| Crystal | Space group | Theory | Result |
|---|---|---|---|
| Li3B2N2(301) surface | Immm, orthorhombic | r2SCAN+rVV10 | E_surf 0.71 J m-2 |
| Mn8Fe3H22 | P-43m | DFT-HSE06 | theoretical E_gap 2.22 eV |